Calculated properties

Crystal & Space group & Theory & Volume [Å3/atom] \\
\hline
Ba2RhO4 & I41/acd & r²SCAN & 15.3 \\